diamond cubic silicon [Fd-3m, no. 227], Ta interstitial, charge +1, spin 1, about C3v symmetry | PBEsol on HSE06 geometries (remark: the ground state is unsure; sensitive to the k-mesh) | net spin magnetization summed over all Si sites: 1.64 electrons | net spin magnetization summed over all Ta sites: 0.36 electrons